Computed values

monoclinic Rb<sub>3</sub>KAg<sub>2</sub>Sb<sub>2</sub> (Pm) was studied in r²SCAN+rVV10, where its occupation n_5s per Sb atom equals 1.7, its centroid of the occupied Sb 5s PDOS (E<sub>VBM</sub> = 0) equals -8.09 eV, its occupation n_5p per Sb atom equals 4.5 and its centroid of the occupied Sb 5p PDOS (E<sub>VBM</sub> = 0) equals -0.84 eV. Within r²SCAN, monoclinic La<sub>2</sub>Au<sub>2</sub>In<sub>3</sub> (C2/m) is found to have an occupation n_5s per In atom of 1.2, an indium 5s band centre (filled states only, Fermi level at zero) of -5.68 eV, an occupation n_5p per In atom of 2.2 and an indium 5p band centre (filled states only, Fermi level at zero) of -2.67 eV. Within r²SCAN+U, piemontite (Ca<sub>2</sub>MnAl<sub>2</sub>Si<sub>3</sub>O<sub>12</sub>(OH)) is found to have an occupation n_3p per Si atom of 0.9, a centroid of the occupied Si 3p PDOS (E<sub>VBM</sub> = 0) of -4.82 eV, an occupation n_2p per O atom of 5.2 and a centroid of the occupied O 2p PDOS (E<sub>VBM</sub> = 0) of -3.23 eV. Within r²SCAN+rVV10, monoclinic Ba<sub>6</sub>CuN<sub>2</sub> (C2/m) is found to have an occupation n_5p per Ba atom of 6.0, a barium 5p band centre (filled states only, Fermi level at zero) of -13.94 eV, an occupation n_3d per Cu atom of 9.9, a copper 3d band centre (filled states only, Fermi level at zero) of -2.72 eV, an occupation n_2p per N atom of 4.7 and a nitrogen 2p band centre (filled states only, Fermi level at zero) of -1.87 eV. Within r²SCAN, monoclinic FrTl<sub>4</sub>F<sub>5</sub> (C2/m) is found to have an occupation n_6s per Tl atom of 1.8, a centroid of the occupied Tl 6s PDOS (E<sub>VBM</sub> = 0) of -2.76 eV, an occupation n_6p per Tl atom of 0.5, a centroid of the occupied Tl 6p PDOS (E<sub>VBM</sub> = 0) of -3.04 eV, an occupation n_2p per F atom of 5.7 and a centroid of the occupied F 2p PDOS (E<sub>VBM</sub> = 0) of -2.38 eV. Within r²SCAN, BNi3YZn (P6/mmm, no. 191) is found to have an occupation n_2p per B atom of 2.8 and a boron 2p band centre (filled states only, Fermi level at zero) of -4.46 eV. Within r²SCAN, hexagonal Y<sub>3</sub>Pd<sub>2</sub>Sn<sub>3</sub> (P-62m) is found to have an occupation n_5p per Sn atom of 2.8 and a tin 5p band centre (filled states only, Fermi level at zero) of -2.60 eV. triclinic C<sub>25</sub>H<sub>32</sub>N<sub>2</sub>O<sub>7</sub> (P1) was studied in r²SCAN+rVV10, where its occupation n_2p per N atom equals 3.3 and its centroid of the occupied N 2p PDOS (E<sub>VBM</sub> = 0) equals -4.51 eV.